| compound | symmetry | case | method | volume [Å³/atom] |
|---|---|---|---|---|
| Cu2Co2PtNi | P4/mmm | +0.5% biaxial strain in the (001) plane | r2SCAN | 12 |
| ordered In0.6Al0.4P0.8Sb0.2 | R3m, no. 160 | - | HSE06 | 25 |